{"compound": "surface reaction CH₂C(CH₂)CH₂O_ads → CH₂C(CH)CH₂O_ads + H_ads on single-crystal Ru(101̄5)", "method": "harmonic transition-state theory on optB88-vdW//rev-vdW-DF2", "remark": "the same calculation in rev-vdW-DF2 missed its lab check on barriers", "log10 of the forward rate constant in s⁻¹ (200 °C)": 6.4, "log10 of the forward rate constant in s⁻¹ (300 °C)": 7.5, "log10 of the forward rate constant in s⁻¹ (400 °C)": 8.4, "log10 of the backward rate constant in s⁻¹ (300 °C, per site at unit coverages)": 6.7}
{"compound": "wurtzite Al0.67Sc0.33N with Be on 12.5% of the cation sites and compensating vacancies on 4.17% of the N sites", "system": "stress-free, one quasi-random Al26Sc16Be6N46 cell", "method": "PBEsol", "static permittivity perpendicular to c (at fixed strain)": 10.41, "static permittivity along c (at fixed strain)": 16.61}
{"compound": "SnCl₄ on fluorinated α-Al₂O₃(0001) with 15.3 bridging F/nm²", "system": "not dissociated, surface concentration 0.73E14 cm-2", "method": "r2SCAN+rVV10", "deformation energy of the surface [eV]": 0.00, "deformation energy of the adsorbate [eV]": 0.00, "interaction energy of the deformed adsorbate and surface [eV]": -0.36, "nonlocal dispersion term of the adsorption energy [eV]": -0.29, "zero-point energy change on adsorption [eV]": 0.01, "highest harmonic wavenumber of the adsorbate [cm-1]": 397}
{"compound": "polar Pca2₁ phase of Hf₀.₅Zr₀.₅O₂ with 9.38 cat.% Si", "system": "fully relaxed, single Zr₁₅Hf₁₄Si₃O₆₄ SQS", "method": "r2SCAN+rVV10", "mean Bader charge of Si [e]": 3.30, "mean Bader charge of Hf [e]": 2.73, "mean Bader charge of Zr [e]": 2.69, "mean Bader charge of O [e]": -1.38}
{"compound": "SiH4 adsorbed on Ge(100)-(2×1), with one SH and one H on each dimer, and every SH on the same side of the row", "system": "coverage 0.78 per nm², intact", "method": "ωB97M-V//r2SCAN+rVV10", "remark": "not checked against measurements", "adsorption energy (negative if bound) [eV]": -0.25}
{"compound": "polar Pca2₁ phase of Hf₀.₅Zr₀.₅O₂ with 6.25 cat.% Ti", "system": "(111) film, εxx = εyy = -1%, single SQS cell (Hf₁₅Zr₁₅Ti₂O₆₄)", "method": "r2SCAN+rVV10", "remark": "not checked against measurements", "lattice constant a [Å]": 5.217, "lattice constant b [Å]": 5.000, "lattice constant c [Å]": 5.031}
{"compound": "one He atom on free-standing monolayer 1H-MoS2 with one Mo vacancy", "system": "at the saddle point for passage through the sheet", "method": "HSE06-D3(BJ) on r2SCAN+rVV10 geometries", "theoretical gap between the filled and empty levels at Γ (in a periodic sheet of 80 atoms) [eV]": 1.04}
{"compound": "(011̄2) facet of InF₃", "system": "reaction In* + 3 F* + 3 HI(g) → In vacancy + InI3(g) + 3 HF(g) at a top In atom (originally bonded to 6 F), 1.17 nm² surface cell", "method": "ωB97M-V//r2SCAN+rVV10", "remark": "r2SCAN+rVV10 missed its lab check on which materials etch", "overall reaction energy per atom removed [eV]": 1.97}
{"compound": "amorphous In-Zn mixed oxide with a molar In-to-Zn ratio of 2:1", "system": "In atom (bonded to 6 O; 3.68 Å from the defect) at an O vacancy holding one H (charge +1; as H on metal; the missing O was bonded to 3 In and 1 Zn; nearest metals Zn at 2.2 Å, In at 2.2 Å, In at 2.3 Å, In at 2.3 Å and Zn at 3.4 Å)", "method": "r2SCAN", "remark": "not checked against measurements; a learned potential made the glass; without the cell's charged background, about 0.2 eV higher per unit of positive charge; with the core hole its sign may differ", "initial-state In 1s binding-energy shift (relative to its element's mean in the defect-free film) [eV]": -0.20, "initial-state In 1s binding-energy shift (relative to the same atom without the defect) [eV]": -0.17}
{"compound": "amorphous In-Ga-Zn-O (In:Ga:Zn = 3:1:2)", "system": "O atom (bonded to 2 In and 2 Zn at 1.93 to 2.32 Å), quenched structure 5, no defects", "method": "HSE06 on r2SCAN geometries", "remark": "such values missed their lab check; a learned potential made the glass; the sign means little, as η is near 1", "quadrupole coupling C_Q of ¹⁷O [MHz]": -2.78}
{"compound": "Au_1 on bare monoclinic HfO₂(1̄11)", "system": "not reacted with the substrate", "method": "PBEsol", "remark": "the same calculation in r2SCAN+rVV10 missed its lab check", "binding energy against the free atom (positive if bound) [eV]": 1.25}
{"compound": "4H-silicon carbide", "space_group": "P6₃mc", "system": "pair made of substitutional chlorine on the carbon site and a silicon vacancy, 4H polytype, charge 0, spin 1/2, on the hexagonal site of C and the quasi-cubic site of Si, about C1 symmetry, nucleus: Si with 4 C at 1.84 to 1.90 Å, 1.84 Å from the atom with the most spin, the higher in isotropic coupling's size of 2 such", "method": "PBEsol on HSE06 geometries", "net spin on the atom (in its Voronoi cell) [electrons]": 0.006}
{"compound": "shorted parallel-plate capacitor made of (0001)-oriented WZ Al₀.₇₅Sc₀.₂₅N and (111)-oriented, silicon-terminated NiSi₂ electrodes", "system": "8 cation planes thick, ordered alloy with zigzag chains of the rarer cation, fluorite-type NiSi2 strained to fit the film, abrupt single-domain model", "method": "r2SCAN+rVV10", "remark": "not checked against measurements", "out-of-plane electric field in the film (negative if it opposes the polarization) [MV/cm]": -0.4}
{"compound": "amorphous In-Ga-Zn-O (In:Ga:Zn = 1:1:4)", "system": "Zn atom (neighbours O at 1.89, 1.95 and 1.99 Å; nearest metal Zn at 2.89 Å; 1.95 Å from the defect) at an O vacancy (charge +1; the missing O was bonded to 1 In and 3 Zn; nearest metals Zn at 1.7 Å, Zn at 1.9 Å, In at 2.1 Å, Zn at 2.5 Å and Ga at 3.6 Å)", "method": "HSE06 on r2SCAN geometries", "remark": "not checked against measurements; a learned potential made the glass; it may ionize in a larger cell; the isotropic part lacks core polarization; this form is never the stable one in HSE06", "isotropic ⁶⁷Zn hyperfine coupling [MHz]": 90.0, "principal ⁶⁷Zn hyperfine value (smallest in size) [MHz]": 83.0, "principal ⁶⁷Zn hyperfine value (middle in size) [MHz]": 86.0, "principal ⁶⁷Zn hyperfine value (largest in size) [MHz]": 101}
{"compound": "BiPd", "space_group": "P6₃/mmc", "method": "RPBE", "remark": "not checked against measurements", "Fermi surface area summed over both spins [Å⁻²]": 28.8, "mean Fermi velocity [×10⁵ m/s]": 9.62, "density of states at the Fermi level [states/(eV atom)]": 0.501}
{"compound": "amorphous In-Ga-Zn oxide (In:Ga:Zn = 1:3:2)", "system": "O atom (bonded to 2 Ga and 1 Zn; 2.57 Å from the defect) at an O vacancy holding one H (charge +1; as H on metal; the missing O was bonded to 2 In, 1 Ga and 1 Zn; nearest metals Ga at 1.7 Å, In at 2.1 Å, In at 2.6 Å, Zn at 2.6 Å and Ga at 3.7 Å)", "method": "HSE06 on r2SCAN geometries", "remark": "such values missed their lab check; a learned potential made the glass", "quadrupole coupling C_Q of ¹⁷O [MHz]": 4.59}
{"compound": "methylated a-SiO₂ (SiOCH model) with 2.8 Si-CH₃ and 1.4 OH per nm²", "system": "reaction O-H* + SiMe2(tBu)(NMe2) → O-SiMe2(tBu)* + HNMe2 (SiMe2(tBu)(NMe2) = (tert-butyl)(dimethylamino)dimethylsilane), 1.45 nm² supercell, gas pressure 10 Pa", "method": "transition-state theory on rev-vdW-DF2//r2SCAN+rVV10", "remark": "this method missed its lab check on sticking probabilities; one patch of a glass that a learned potential made; the slab may have a lower form", "Arrhenius activation energy of the reaction from the adsorbed state (250 °C) [eV]": 0.66, "log10 of the rate constant of the reaction from the adsorbed state in s⁻¹ (250 °C)": 5.1, "log10 of the reverse rate constant in s⁻¹ (250 °C)": -1.2, "log10 of the reaction probability per collision (250 °C)": -7.1}
{"compound": "amorphous In-Ga-Zn-O (In:Ga:Zn = 10:1:1)", "system": "O atom (bonded to 2 In and 1 Ga; 2.80 Å from the defect) at interstitial H (charge -1; as H on metal; nearest metals In at 1.9 Å, In at 2.3 Å, In at 2.9 Å, Ga at 3.1 Å and Ga at 3.4 Å)", "method": "HSE06 on r2SCAN geometries", "remark": "such values missed their lab check; a learned potential made the glass; usually not the lowest form at this charge", "quadrupole coupling C_Q of ¹⁷O [MHz]": 4.37}
{"compound": "individual O₂ molecule on an unsupported graphene monolayer containing a single-ring six-vacancy cluster with 6 N_C substitutions on its rim", "system": "at the saddle point for passage through the sheet", "method": "r2SCAN+rVV10", "harmonic wavenumber of the guest with the sheet held still (highest mode) [cm-1]": 1666, "harmonic wavenumber of the guest with the sheet held still (2nd highest mode) [cm-1]": 188, "harmonic wavenumber of the guest with the sheet held still (3rd highest mode) [cm-1]": 186, "harmonic wavenumber of the guest with the sheet held still (4th highest mode) [cm-1]": 156, "harmonic wavenumber of the guest with the sheet held still (5th highest mode) [cm-1]": 154}
{"compound": "F-atom loss on electron ionization of gaseous CF₃CH₂I (products: CH₂ICF₂⁺ + F + 2 e⁻)", "system": "parent molecule: 1,1,1-trifluoro-2-iodoethane", "method": "B2GP-PLYP-D3(BJ)//ωB97X-D3(BJ)", "remark": "this method's mean absolute error is over its lab check's limit", "thermochemical threshold energy at 0 K [eV]": 12.83}
{"compound": "gallium arsenide (GaAs)", "system": "substitutional tantalum on the gallium site, charge state 0, 2 unpaired spins, defect concentration 1e20 cm⁻³", "method": "HSE06 (partly with r2SCAN force constants) + T-matrix and Boltzmann transport", "remark": "the same calculation in r2SCAN missed its lab check; leaves out scattering by the defect's spin or reorientation; from a small supercell, whose images affect the defect strongly", "reduction of the lattice thermal conductivity at 300 K [%]": 42, "added thermal resistivity at 300 K [m K/kW]": 16}
{"compound": "Ti(0001) slab with a single B-for-Ti substitution at 2.2 Å depth", "method": "rev-vdW-DF2", "remark": "magnetic, but relaxed without spin", "height of B above the clean surface's top atoms [Å]": -2.57, "displacement of B from the lattice site [Å]": 0.51, "distance from B to the nearest Ti [Å]": 2.36, "Bader charge of B [e]": -1.75, "largest displacement of a host atom [Å]": 0.95}
{"compound": "the gas-phase abstraction Pt(CH3)2(cod) + H → Pt(cyclo[CH2CH2CHCHCH2CHCHCH])(CH3)2 + H2", "system": "cod: 1,5-cyclooctadiene", "method": "PBE0-D3(BJ)//ωB97X-D3(BJ)", "remark": "the same calculation in ωB97M-V missed its lab check on activation energies", "activation enthalpy at 298 K (from separated reactants, doublet path) [kJ/mol]": 3.2}
{"compound": "single O atom adsorbed on free-standing puckered SnS monolayer", "method": "HSE06", "remark": "such sites, shapes and spins missed their lab check", "net spin moment (charge -1) [μB]": 1, "distance from the O atom to its nearest neighbour, Sn (charge -1) [Å]": 1.97, "height of the O atom above the sheet's outer atomic plane (charge -1) [Å]": 1.42, "Bader charge of the O atom (charge -1) [e]": -1.27, "net spin moment (charge -2) [μB]": 0.0, "distance from the O atom to its nearest neighbour, Sn (charge -2) [Å]": 1.99}